First-principles data

AlGaIn₂As₄ grown cation-first on AlGa₃As₂Sb₂ that is strained by +0.25% | PBEsol | absolute barrier strain: 0.529 %
InAs grown cation-first on AlGaSb₂ that is strained by +0.25% | PBEsol | absolute barrier strain: 1.04 %
Al₂Ga₂P₃As/Si (cation-first stacking, ε_Si = +1.25%) | PBEsol | absolute barrier strain: 0.0990 %
Si3Ge on Si at +1.5% strain, with Al–P pairs | PBEsol | absolute barrier strain: 0.387 %
MgCdSe₂ grown cation-first on In₄PAs₃ that is strained by +1% | PBEsol | absolute barrier strain: 1.42 %
MgZnCd₂Se₄ grown cation-first on GaInAs₂ that is strained by +0.9% | PBEsol | absolute barrier strain: 0.120 %
MgCd3Se4 on GaIn3As4 at +1% strain, cation first | PBEsol | absolute barrier strain: 0.0942 %
MgCdSe₂ grown cation-first on In₂PAs that is strained by +0.8% | PBEsol | absolute barrier strain: 0.347 %
Zn₂Cd₂STe₃ grown cation-first on GaSb that is strained by +0% | PBEsol | absolute barrier strain: 0.0983 %
CdS on GaAs at +2.5% strain, anion first | PBEsol | absolute barrier strain: 0.386 %
In₂PSb grown cation-first on InAs that is strained by −0.65% | PBEsol | absolute barrier strain: 2.44 %
GaIn₃As₂Sb₂ grown cation-first on GaInAs₂ that is strained by +0.9% | PBEsol | absolute barrier strain: 4.39 %
In2PAs on AlGa3Sb4 at +0% strain, cation first | PBEsol | absolute barrier strain: 2.36 %
Ga2AsSb on Ga2In2As3Sb at +2.5% strain, cation first | PBEsol | absolute barrier strain: 4.21 %
In₂PAs on AlSb (ε = −1%) with anion-first stacking | PBEsol | absolute barrier strain: 1.90 %
AlInP₂ grown cation layer first on Ga₃InAs₄ strained by +0.25%, with Si–Si pairs incorporated | PBEsol | absolute barrier strain: 1.89 %